With DFT (PBEsol), we obtain for trigonal HgZnS2 (P3m1) a formation energy of -0.46 eV per atom.

Calculations on monoclinic In2AlP2As (Cm) with DFT (LDA) yield a formation energy of -0.33 eV per atom.

Calculations on Pb2CaI6 (P3m1) with PBEsol+D3 yield a formation energy of -1.54 eV per atom.

Calculations on monoclinic WMo3S6Se2 (Cm) with PBE+D3(BJ) yield a formation energy of -0.91 eV per atom.

With DFT (PBE), we obtain for hexagonal La3Au (P6_3/mmc) (remark: doubtful: it includes the strain energy of another functional's geometry) a formation energy of -0.21 eV per atom.

With DFT (r2SCAN), we obtain for orthorhombic TaWCr2P4 (Amm2) a formation energy of -0.49 eV per atom.

With AM05, we obtain for monoclinic WMo5 (P2/m) (remark: doubtful: it includes the strain energy of another functional's geometry) a formation energy of 0.00 eV per atom.

With DFT (PBEsol), we obtain for OsSnS (Pmn21) a formation energy of -0.23 eV per atom.

With SCAN, we obtain for LaBaAlTiO6 (F-43m) a formation energy of -3.56 eV per atom.

Calculations on HfTaNbN3 (I4mm) with SCAN (remark: doubtful: it includes the strain energy of another functional's geometry) yield a formation energy of -1.37 eV per atom.

As measured, Nb2O5 (phase not stated) has a formation enthalpy of -454.7 kcal/mol (298 K). Calculations on Nb2O5 (P21/m) with MACE-MPA-0 (machine-learned potential) (remark: doubtful: it includes the strain energy of another functional's geometry) yield a formation energy of -2.65 eV per atom.

Calculations on monoclinic Co4HfZrSi4 (C2/m) with DFT (PBEsol) yield a formation energy of -0.87 eV per atom.

With PBE+D3(BJ), we obtain for trigonal NbW3S4Se4 (P3m1) a formation energy of -0.81 eV per atom.

With PET-OMAD-S (machine-learned potential), we obtain for orthorhombic In8PAs6Sb (Pmm2) a formation energy of -0.17 eV per atom.

Calculations on tetragonal GaAl2F9 (P4/mmm) with LAK (remark: doubtful: it includes the strain energy of another functional's geometry) yield a formation energy of -3.61 eV per atom.

With DFT (PBE), we obtain for GeSiCSn (Pmm2) a formation energy of 0.43 eV per atom.

Calculations on monoclinic W4S3Se5 (Cm) (ordering with Cm symmetry, 50% of pairs unlike) with DFT (PBE) (remark: doubtful: it includes the strain energy of another functional's geometry) yield a formation energy of -0.65 eV per atom.

With PBE+D4, we obtain for orthorhombic BaInO2I (Cmcm) a formation energy of -1.94 eV per atom.

With revPBE, we obtain for a sheet of Al3TeSeS (remark: doubtful: it includes the strain energy of another functional's geometry) a formation energy of -0.63 eV per atom.

With DFT (r2SCAN), we obtain for monoclinic Hg2STe (Cm) (remark: doubtful) a formation energy of -0.16 eV per atom.

With DFT (r2SCAN), we obtain for trigonal HfZrTiO6 (P3m1) (remark: doubtful: it includes the strain energy of another functional's geometry) a formation energy of -3.54 eV per atom.

With DFT (PBEsol), we obtain for orthorhombic HfNiSi2 (Pmn2_1) a formation energy of -0.66 eV per atom.

With DFT (PBEsol), we obtain for cubic Cu3SbTe4 (Pm-3m) a formation energy of 0.23 eV per atom.

Calculations on trigonal TiNb3Mo2C3 (P3m1) with DFT (PBEsol) (remark: doubtful: it includes the strain energy of another functional's geometry) yield a formation energy of -0.46 eV per atom.

Calculations on trigonal In3GaSe2S2 (P3m1) with PET-MAD-S 1.6+D3(BJ) (machine-learned potential) yield a formation energy of -0.71 eV per atom.

With PET-OMat-S (machine-learned potential), we obtain for monoclinic Ta2NbCN2 (Cm) (ordering with Cm symmetry, 67% of pairs unlike) a formation energy of -0.85 eV per atom.

Calculations on orthorhombic NbW3S8 (Cmcm) with DFT (LDA) (remark: doubtful: it includes the strain energy of another functional's geometry) yield a formation energy of -1.06 eV per atom.

With WC, we obtain for trigonal Ge7Sn (P3m1) (remark: doubtful: it includes the strain energy of another functional's geometry) a formation energy of 0.04 eV per atom.

With DFT (PBEsol), we obtain for rhombohedral AgTlSe2 (R-3m) a formation energy of -0.15 eV per atom.

With DFT (PBE), we obtain for cubic MgPr4Ni (F-43m) a formation energy of -0.15 eV per atom.

With PBE+U, we obtain for monoclinic GdLa2Cd2As6 (C2/m) a formation energy of -0.86 eV per atom.

With DFT (LDA), we obtain for FeNi3ZnAl3 (P4mm) a formation energy of -0.54 eV per atom.